## surface of dried amorphous SiO₂, with exposed Si atoms under strain and 1.4 free OH per square nanometre, N atom (in C2H6N; bonded to 2 C, and to Si of the surface) of reacted SiH(NMe2)3 (split into C4H13N2Si (on O) and C2H6N (on Si)), coverage 0.69 per nm²
r²SCAN on r²SCAN+rVV10 geometries results
remark: one small patch, and a learned potential made the glass; the surface is metastable, as it has a lower form; other products may be lower
ground-state partial charge on N from Bader analysis: -1.59 e
Bader atomic charge q(N) in the core-hole final state, hole charge counted: -1.34 e
Bader electrons gained by the adsorbate upon core-hole creation (overestimates the charge transfer): 0.17

## beta-N₄Si₃, silicon–nitrogen divacancy, charge -1, on the N site with 3 Si at 1.73 Å and the N site with 3 Si at 1.73 to 1.74 Å
r²SCAN results
remark: the vacancy's electrons may be shared out unevenly
Q_N (Bader, single atom at r = 2.6 Å from the defect centre): -2.29 e
Q_Si (Bader, single atom at r = 2.7 Å from the defect centre): 2.23 e
Q_N (Bader, single atom at r = 3.0 Å from the defect centre): -2.31 e
net Bader charge of one nitrogen atom located 3.3 Å from the center of the defect, for the lower-valued of 2 kinds of site there: -2.32 e
N QTAIM charge (single atom, 3.3 Å from the defect centre, higher-valued of 2 site types there): -1.56 e
net Bader charge of one silicon atom located 3.4 Å from the center of the defect, for the lower-valued of 2 kinds of site there: 2.36 e

## wurtzite AlN [P63mc], N on Al's site, charge 0, atom: N with 3 N at 1.54 to 1.57 Å, part of the defect
r²SCAN results
ground-state q_Bader(N): -0.21 e
change in N Bader charge relative to the perfect crystal: 2.19 e